DFT results

Within DFT (r2SCAN), CsPt<sub>4</sub>HgAs (Cmmm) is found to have an E<sub>form</sub> of -0.26 eV atom⁻¹. Within r²SCAN+rVV10, Ge4Te3Se (R3m) is found to have an atomic volume of 26.1 Å³/atom. AgTe3 (R-3m) (wavelength: 633, thickness: 10) was studied in r²SCAN+rVV10, from the optical spectrum, where its plasma frequency of the Drude term equals 6.70 eV. Within r²SCAN+U, Na<sub>2</sub>VO<sub>2</sub>F (C2/m) (temperature: 300) is found to have a four-phonon contribution to the total scattering rate of heat-carrying phonons at 300 K (BTE, r2SCAN+U) of 8.3 % and a phonon mean free path at 50% cumulative lattice thermal conductivity at 300 K (BTE, r2SCAN+U) of 9.3 nm. Within DFT (r2SCAN), ScAl18N17 (P3m1) is found to have a width of the transparency window above the lowest plasmon of 0.00 eV, a width of the hyperbolic energy window of 0.79 eV, a chroma in the L*a*b* color space of 6, a CIE L* of 43, an a* value of -3 and a yellowness (b*) of 5. MoTeSe (R3m) was studied in r²SCAN with the gap of HSE06, with independent particles, where its imaginary part of the film's refractive index at 365 nm equals 2.34 and its film RI at 365 nm equals 3.83. Within strained cells' stresses (r²SCAN+rVV10), AgInTe<sub>2</sub> (Pna2<sub>1</sub>) (temperature: 900, bands: hse06, carriers: holes, doping: 19) is found to have a longitudinal elastic constant supplied to AMSET of 62 GPa. Within DFT (r2SCAN), a MgGa<sub>6</sub>Al<sub>5</sub>Nb<sub>3</sub>O<sub>24</sub>(1 0 -1) slab (Cm) is found to have a surface energy per unit area of 1.21 J/m². CoBO<sub>3</sub> (P6<sub>3</sub>22) was studied in hybrid DFT (HSE06), where its theoretical minimum direct band gap equals 3.19 eV. MgFeF5 (Amm2) (temperature: 300) was studied in Boltzmann equation in PET-OMat, on a structure that the potential relaxed and DFT didn't, where its off-diagonal fraction κ<sub>OD</sub>/κ<sub>L</sub> at 300 K (phonon Boltzmann transport, MLFF) equals 18.58 %, its 4ph share of the total scattering rate of heat-carrying phonons at 300 K (phonon BTE with an ML potential) equals 18.0 %, its Λ<sub>50</sub> at 300 K (phonon BTE, MLIP) equals 2.4 nm, its MLIP lattice thermal conductivity in the a direction at 300 K from the phonon BTE equals 5.62 W/(m·K), its κ<sub>ph</sub>,b (300 K, MLIP + BTE) equals 2.53 W/(m·K) and its c-axis phonon thermal conductivity κ<sub>ph</sub> at T = 300 K (Boltzmann transport equation, MLFF) equals 1.37 W/(m·K). Be5Si2N6 (Pmm2) was studied in DFT (r2SCAN), where its theoretical density equals 3.09 g/cc, its energy relative to the most stable decomposition products equals 42 meV per atom and its cohesive energy (E<sub>coh</sub>) equals 5.68 eV atom⁻¹. HgWSe2 (P-6m2) was studied in HSE06+D3, where its net magnetic moment μ equals 0.00 μ_B/atom. Within DFT-PBEsol, Sr2Y6SbSe7 (Fm-3m) (wavelength: 555, thickness: 200) is found to have a minimum principal-axis plasma energy ħω_p,min of 3.30 eV, a plasma frequency anisotropy ω<sub>p</sub>,mid/ω<sub>p</sub>,max along the principal axes of 1, a reflectance R at λ = 555 nm of 17 %, a plasmonic quality factor −ε<sub>1</sub>/ε<sub>2</sub> at 555 nm of 0.00, a CIE L* of 48 and an a* value of -1. Within DFT (r2SCAN), Ni4GaGe3 (Pmc21) is found to have an E<sub>form</sub> of -0.28 eV atom⁻¹. BeCN<sub>2</sub> (I-42d) was studied in r²SCAN+rVV10, where its total IR intensity per unit volume between 1800 and 2500 cm⁻¹ equals 66.86 km/mol per Å³. Within hybrid DFT (HSE06), Si<sub>2</sub>CN<sub>4</sub> (P6<sub>3</sub>/m) is found to have a theoretical minimum direct band gap of 3.75 eV. Within hybrid DFT (HSE06), Zn<sub>2</sub>Si<sub>15</sub>P<sub>2</sub>S (P-4m2) is found to have a theoretical E<sub>gap</sub> of 0.81 eV. Ac2HPO2 (Imm2) was studied in r²SCAN+D4 with the gap of HSE06, with independent particles, where its imaginary part of the film's refractive index at 193 nm equals 1.71 and its film RI at 193 nm equals 1.78. a Zr<sub>6</sub>N<sub>5</sub>(2 0 1) slab (P4/mmm) was studied in DFT (r2SCAN), where its surface energy per unit area equals 1.82 J/m². Within DFT (r2SCAN), Zr<sub>5</sub>Te<sub>3</sub>I (Cm) is found to have a theoretical density of 7.04 g/cc, an energy relative to the most stable decomposition products of 64 meV per atom, a cohesive energy (E<sub>coh</sub>) of 4.89 eV atom⁻¹ and a DOS at the Fermi level of 0.39 per eV per atom. Within r²SCAN+rVV10, CoMoN<sub>3</sub> (R-3) is found to have a theoretical density of 6.79 g/cc, an energy relative to the most stable decomposition products of 306 meV per atom, a cohesive energy (E<sub>coh</sub>) of 5.11 eV atom⁻¹ and a DOS at the Fermi level of 0.14 per eV per atom. CaNH (R3m) was studied in hybrid DFT (HSE06), where its theoretical minimum direct band gap equals 3.96 eV. CuPdPt<sub>2</sub>O<sub>7</sub> (Cmmm) was studied in r²SCAN+U, where its bulk modulus B equals 127 GPa. Nb2Zn3Ga3 (Fmmm) was studied in DFT (r2SCAN), where its net magnetic moment μ equals 0.00 μ_B/atom.